Calculated properties

| formula | system | functional | remark | E_def(surface) [eV] | distortion energy of the adsorbate, E_dist,ads [eV] | interaction energy between the distorted adsorbate and distorted surface [eV] | dispersion component of the adsorption energy from the nonlocal correlation functional [eV] | ΔZPE of adsorption [eV] | top harmonic vibrational wavenumber of the adsorbate [cm-1] |
|---|---|---|---|---|---|---|---|---|---|
| HBr adsorbate on an InP(100)-(2×2) slab ending in P dimers that each hold one H atom | coverage 0.72 per nm², intact | r2SCAN+rVV10 | at best metastable, as a reacted form is lower in r2SCAN+rVV10 | 0.05 | 0.15 | -0.68 | -0.16 | 0.01 | 1398 |